low-density amorphous structure of InGaZnO₄ at 4.75 grams per cubic centimetre, O atom (bonded to 2 In and 1 Zn; 3.40 Å from the defect) at interstitial H (charge -1; as H on metal; nearest metals Zn at 1.7 Å, In at 1.8 Å, Zn at 2.9 Å, In at 3.2 Å and Ga at 3.3 Å) by HSE06 on r2SCAN geometries (remark: such values missed their lab check; a learned potential made the glass; usually not the lowest form at this charge) -> nuclear quadrupole coupling constant C_Q of ¹⁷O 5.43 MHz